| Compound | Space group | Functional | Remark | Result |
|---|---|---|---|---|
| ScCuSe$_2$ | R$\bar{3}$m | r2SCAN meta-GGA | - | C44 0.51 GPa |
| scandium sesquiselenide | R$\bar{3}$ | SevenNet-l3i5 (machine-learned potential) | - | C44 24.46 GPa; ν (Hill average) 0.268; speed of sound (longitudinal, polycrystalline) 4.313 km s⁻¹; v$_t$ (polycrystal) 2.427 km s⁻¹; Debye temperature from elastic constants 275.1 K |
| Cd$_3$MnTe$_4$ | R3m | SevenNet-l3i5 (machine-learned potential) | - | C44 10.55 GPa; ν (Hill average) 0.356; speed of sound (longitudinal, polycrystalline) 3.146 km s⁻¹; v$_t$ (polycrystal) 1.488 km s⁻¹; Debye temperature from elastic constants 152.0 K |
| Cs$_2$AgAuS$_2$ | P$\bar{6}$m2 | PET-MAD-S 1.6 (machine-learned potential) | - | C44 15.21 GPa; ν (Hill average) 0.335; speed of sound (longitudinal, polycrystalline) 2.940 km s⁻¹; v$_t$ (polycrystal) 1.464 km s⁻¹; Debye temperature from elastic constants 158.8 K |
| IrPtNi$_2$Al$_4$ | R$\bar{3}$m | PET-OMat-S (machine-learned potential) | - | C44 35.49 GPa; ν (Hill average) 0.402; speed of sound (longitudinal, polycrystalline) 4.871 km s⁻¹; v$_t$ (polycrystal) 1.970 km s⁻¹; Debye temperature from elastic constants 280.5 K |
| ZrRhAu | I4mm | MACE-MPA-0 (machine-learned potential) | - | C44 63.16 GPa; ν (Hill average) 0.332 |
| Fe$_7$Pt | I4/mmm | SevenNet-0 (machine-learned potential) | - | C44 74.03 GPa; ν (Hill average) 0.415; speed of sound (longitudinal, polycrystalline) 5.098 km s⁻¹; v$_t$ (polycrystal) 1.942 km s⁻¹; Debye temperature from elastic constants 282.9 K |
| SrCuSb | P4/nmm | DFT (PBEsol) | doubtful: differences from other cells or methods may come from unequal k-meshes, smearings or other settings | C44 25.60 GPa |